First-principles data

r²SCAN run on zinc beryllium telluride (Zn₃Be₂Te₅) in #5 finished: conduction-band density of states effective mass = 0.685 m0, smallest principal value of the conduction-band effective mass tensor = 0.27 m0, largest principal value of the conduction-band effective mass tensor = 1.22 m0, vertical energy gap from the conduction band edge to the next band up = 0.41 eV, m*_DOS,h = 1.134 m0, minimum eigenvalue of the hole effective-mass tensor = 0.465 m0
r²SCAN run on strontium gallium aluminum oxide (SrGaAlO₄) in #4 finished: conduction-band density of states effective mass = 0.41 m0, smallest principal value of the conduction-band effective mass tensor = 0.41 m0, largest principal value of the conduction-band effective mass tensor = 0.44 m0, vertical energy gap from the conduction band edge to the next band up = 2.34 eV, m*_DOS,h = 13.24 m0, minimum eigenvalue of the hole effective-mass tensor = 10.30 m0
r²SCAN run on manganese sulfide (MnS) in #194 finished: conduction-band density of states effective mass = 1.75 m0, smallest principal value of the conduction-band effective mass tensor = 0.57 m0, largest principal value of the conduction-band effective mass tensor = 1.51 m0, vertical energy gap from the conduction band edge to the next band up = 1.69 eV, m*_DOS,h = 0.86 m0, minimum eigenvalue of the hole effective-mass tensor = 0.41 m0
r²SCAN run on NaSr₂SbO in #63 finished: conduction-band density of states effective mass = 0.54 m0, smallest principal value of the conduction-band effective mass tensor = 0.31 m0, largest principal value of the conduction-band effective mass tensor = 1.06 m0, vertical energy gap from the conduction band edge to the next band up = 1.08 eV, m*_DOS,h = 0.69 m0, minimum eigenvalue of the hole effective-mass tensor = 0.33 m0
r²SCAN run on silver aluminum sulfide (AgAlS₂) in #156 finished: conduction-band density of states effective mass = 0.31 m0, smallest principal value of the conduction-band effective mass tensor = 0.20 m0, largest principal value of the conduction-band effective mass tensor = 0.33 m0, vertical energy gap from the conduction band edge to the next band up = 3.03 eV, m*_DOS,h = 3.66 m0, minimum eigenvalue of the hole effective-mass tensor = 0.83 m0
r²SCAN+rVV10 run on In₂ZrS₄Cl₂ in #12 finished: conduction-band density of states effective mass = 3.11 m0, smallest principal value of the conduction-band effective mass tensor = 0.82 m0, largest principal value of the conduction-band effective mass tensor = 3.93 m0, vertical energy gap from the conduction band edge to the next band up = 0.78 eV, m*_DOS,h = 1.84 m0, minimum eigenvalue of the hole effective-mass tensor = 0.39 m0
r²SCAN run on HgAsO₃ in #162 finished: conduction-band density of states effective mass = 0.23 m0, smallest principal value of the conduction-band effective mass tensor = 0.15 m0, largest principal value of the conduction-band effective mass tensor = 0.29 m0, vertical energy gap from the conduction band edge to the next band up = 3.77 eV, m*_DOS,h = 1.64 m0, minimum eigenvalue of the hole effective-mass tensor = 0.37 m0
r²SCAN run on NaCuHfSe3 in Cmcm finished: conduction-band density of states effective mass = 0.96 m0, smallest principal value of the conduction-band effective mass tensor = 0.21 m0, largest principal value of the conduction-band effective mass tensor = 2.69 m0, vertical energy gap from the conduction band edge to the next band up = 0.16 eV, m*_DOS,h = 1.29 m0, minimum eigenvalue of the hole effective-mass tensor = 0.21 m0
r²SCAN+rVV10 run on RbTlBr3 in Fm-3m finished: conduction-band density of states effective mass = 0.59 m0, smallest principal value of the conduction-band effective mass tensor = 0.21 m0, largest principal value of the conduction-band effective mass tensor = 0.21 m0, vertical energy gap from the conduction band edge to the next band up = 4.33 eV, m*_DOS,h = 3.10 m0, minimum eigenvalue of the hole effective-mass tensor = 0.48 m0
r²SCAN run on Ga₂PSe in #164 finished: conduction-band density of states effective mass = 0.13 m0, smallest principal value of the conduction-band effective mass tensor = 0.11 m0, largest principal value of the conduction-band effective mass tensor = 0.15 m0, vertical energy gap from the conduction band edge to the next band up = 0.81 eV, m*_DOS,h = 0.69 m0, minimum eigenvalue of the hole effective-mass tensor = 0.12 m0
r²SCAN+rVV10 run on Hg₂InSe₃I in #12 finished: conduction-band density of states effective mass = 0.13 m0, smallest principal value of the conduction-band effective mass tensor = 0.12 m0, largest principal value of the conduction-band effective mass tensor = 0.15 m0, vertical energy gap from the conduction band edge to the next band up = 1.31 eV, m*_DOS,h = 2.78 m0, minimum eigenvalue of the hole effective-mass tensor = 0.68 m0
r²SCAN run on hexagonal MoTe₂ finished: conduction-band density of states effective mass = 1.74 m0, smallest principal value of the conduction-band effective mass tensor = 0.50 m0, largest principal value of the conduction-band effective mass tensor = 0.54 m0, vertical energy gap from the conduction band edge to the next band up = 0.77 eV, m*_DOS of holes (r2SCAN) = 1.67 m0, minimum eigenvalue of the hole effective-mass tensor = 1.10 m0